First-principles data

IrPtSbSiSn (space group Pc, monoclinic), ISPIN = 1 by r2SCAN+rVV10 => density 11.14 g/cm³, cohesive energy 5.51 eV/atom, states at Fermi level 0.28 per eV per atom
Ag$_{3}$GaSe$_{4}$Sr (space group P$\bar{4}$2m, tetragonal) by r2SCAN => density 6.20 g/cm³, energy above competing phases 52 meV/atom, cohesive energy 3.36 eV/atom, states at Fermi level 0.01 per eV per atom
Ba$_{2}$N$_{8}$ThZr$_{4}$ (space group I4mm, tetragonal) by r2SCAN => density 6.70 g/cm³, energy above competing phases 204 meV/atom, cohesive energy 6.26 eV/atom
Y2W2O7 (space group C2/m) by r2SCAN+U => density 7.98 g/cm³, energy above competing phases 52 meV/atom
CuInZrTe4 (space group Pm) by r2SCAN+rVV10 => density 6.15 g/cm³, energy above competing phases 63 meV/atom, cohesive energy 3.83 eV/atom
Cu$_{3}$FeGaO$_{9}$Rh$_{3}$ (space group P3m1, trigonal) by r2SCAN+U+rVV10 => density 6.62 g/cm³, energy above competing phases 44 meV/atom
Cr$_{3}$Ni$_{3}$V (space group Pm, monoclinic) by r2SCAN => density 7.66 g/cm³, energy above competing phases 71 meV/atom, cohesive energy 4.21 eV/atom, states at Fermi level 0.58 per eV per atom
BaCs$_{3}$K$_{7}$Sb$_{4}$ (space group R3m, rhombohedral) by r2SCAN => density 3.41 g/cm³, energy above competing phases 8 meV/atom, cohesive energy 2.00 eV/atom
Bi$_{2}$LaMn$_{2}$Sn (space group P4/nmm, tetragonal) by r2SCAN+rVV10 => density 8.60 g/cm³, cohesive energy 3.70 eV/atom, states at Fermi level 0.471 per eV per atom
pyrophanite (MnTiO3) (space group R-3) by r2SCAN+U => density 4.59 g/cm³, energy above competing phases -32 meV/atom [expt.: density 4.54 g/cm³ (298 K)]
Ge$_{7}$Zr (space group P2/c, monoclinic) by r2SCAN => density 5.80 g/cm³, energy above competing phases 68 meV/atom, cohesive energy 4.27 eV/atom, states at Fermi level 0.13 per eV per atom
quartz-type BO$_{4}$P (space group P3$_{1}$21, trigonal) by r2SCAN => density 3.06 g/cm³, energy above competing phases 27 meV/atom, cohesive energy 5.94 eV/atom [expt.: density 3.05 g/cm³ (quartz type, sink-float)]
NdO$_{6}$Sc$_{2}$Y (space group P4$_{2}$/nmc, tetragonal) by r2SCAN => density 5.46 g/cm³
In$_{3}$Lu$_{2}$P$_{5}$ (space group Cmc2$_{1}$, orthorhombic) by r2SCAN+rVV10 => density 6.54 g/cm³, energy above competing phases 260 meV/atom, cohesive energy 4.16 eV/atom
FeGe$_{4}$Pd$_{3}$ (space group Pm, monoclinic) by PBEsol => density 9.20 g/cm³, energy above competing phases 20 meV/atom, states at Fermi level 0.33 per eV per atom
GaGe$_{3}$N$_{5}$ (space group Pm, monoclinic), ISPIN = 1 by r2SCAN => density 5.47 g/cm³, cohesive energy 4.50 eV/atom
NV (space group P4$_{2}$/mcm, tetragonal), ISPIN = 1 by r2SCAN => density 6.25 g/cm³, cohesive energy 5.91 eV/atom, states at Fermi level 0.649 per eV per atom [expt.: NV (NaCl type, Fm-3m): cohesive energy 6.395 eV per atom; NV (cubic, Fm-3m): density 6.04 g/cm³]
Fe$_{8}$Hf$_{2}$TaZr (space group P3m1, trigonal) by r2SCAN => density 10.35 g/cm³, energy above competing phases 19 meV/atom, cohesive energy 5.49 eV/atom, states at Fermi level 0.58 per eV per atom
O$_{6}$TiZr$_{2}$ (space group P2/c, monoclinic) by r2SCAN => density 5.49 g/cm³, energy above competing phases 2 meV/atom, cohesive energy 7.28 eV/atom
Ba$_{2}$C$_{2}$Os (space group C2/m, monoclinic) by r2SCAN => density 6.92 g/cm³, energy above competing phases 126 meV/atom, cohesive energy 5.45 eV/atom
Mg3VN2Se2 (space group P21/c) by r2SCAN+rVV10 => density 4.01 g/cm³, energy above competing phases 125 meV/atom, states at Fermi level 0.05 per eV per atom
Bi$_{2}$HfNpO$_{12}$Pa$_{2}$ (space group Pm, monoclinic) by HSE06 => density 10.42 g/cm³, energy above competing phases 45 meV/atom
Ge$_{3}$Se$_{7}$ (space group R$\bar{3}$m, rhombohedral) by r2SCAN+rVV10 => density 5.36 g/cm³, energy above competing phases 207 meV/atom, cohesive energy 3.17 eV/atom, states at Fermi level 0.15 per eV per atom [expt.: Ge3Se7 (amorphous, glass): density 4.277 g/cm³ (ultrasonic)]
orthorhombic Bi$_{2}$Se$_{3}$ (space group Pnma, orthorhombic) by r2SCAN+D4 => density 7.56 g/cm³, energy above competing phases 12 meV/atom [expt.: Bi2Se3 (tetradymite, R-3m): density 7.51 g/cm³]
Se$_{7}$Sn$_{3}$ (space group P$\bar{1}$, triclinic) by r2SCAN+rVV10 => density 5.62 g/cm³, energy above competing phases 8 meV/atom, cohesive energy 3.32 eV/atom
B$_{18}$C$_{3}$Tm (space group Imm2, orthorhombic) by r2SCAN => density 3.94 g/cm³, energy above competing phases 56 meV/atom
BiCd$_{2}$GeNaSr (space group P2$_{1}$/m, monoclinic) by r2SCAN+rVV10 => density 6.46 g/cm³, energy above competing phases 35 meV/atom, cohesive energy 2.51 eV/atom, states at Fermi level 0.03 per eV per atom
Sr3WP4 (space group R3m) by r2SCAN => density 4.34 g/cm³, energy above competing phases 118 meV/atom, cohesive energy 4.29 eV/atom
K$_{2}$Nb$_{4}$O$_{11}$ (space group C2/c, monoclinic) by r2SCAN => density 4.91 g/cm³, cohesive energy 6.29 eV/atom
AuCs (space group P6$_{3}$/mmc, hexagonal) by r2SCAN => density 6.78 g/cm³, cohesive energy 2.41 eV/atom, states at Fermi level 0.327 per eV per atom [expt.: AuCs (CsCl type, Pm-3m): density 7.065 g/cm³]
Mn$_{3}$TiVZr (space group P6$_{3}$mc, hexagonal) by r2SCAN => density 6.42 g/cm³, energy above competing phases 11 meV/atom, cohesive energy 4.28 eV/atom, states at Fermi level 0.66 per eV per atom
B$_{2}$GaO$_{6}$Y (space group C2, monoclinic) by r2SCAN+rVV10 => density 4.31 g/cm³, energy above competing phases 119 meV/atom, cohesive energy 6.50 eV/atom